At the PBE+U level, Ca1 Co1 Mn1 O5 (space group P1̄) shows an E_form of -1.94 eV per atom. At the r2SCAN meta-GGA level, BeAlB (space group F-43m) shows a ρ of 2.56 g/cm^3, a cohesive energy (E_coh) of 4.61 eV per atom and a density of states at the Fermi energy of 0.013 per eV per atom. At the GGA-PBE level, Sr2CuO2Br (space group R-3m) shows a magnetic moment of 0.00 Bohr magnetons per atom. In the lab, Ca1 Cl2 (Pnnm) shows a band gap of 10.5 eV (single crystal, XPS and quantum yield). According to DD-RSH-CAM, Ca1 Cl2 (space group Fm3̄m) has a calculated bandgap of 8.21 eV.